Computed values

Task: estimate the DFT-HSE06 result for Nb4OTe9I4 (C2/c, monoclinic).
Answer: calculated lowest direct bandgap 1.00 eV, calculated Eg^SOC 0.93 eV and calculated direct band gap with SOC 1.00 eV

Q: What does DFT-r2SCAN give for MgGaRhO4 (Imma, orthorhombic)?
A: The stiffness coefficient c44 is 90.3 GPa, the stiffness coefficient c55 is 78.8 GPa and the stiffness coefficient c66 is 77.4 GPa.